First-principles data

As2CaCuMn (I-4m2) by r2SCAN -> Cu–As nearest-neighbor distance 2.48 Å, Mn–As nearest-neighbor distance 2.48 Å, Ca–As nearest-neighbor distance 3.21 Å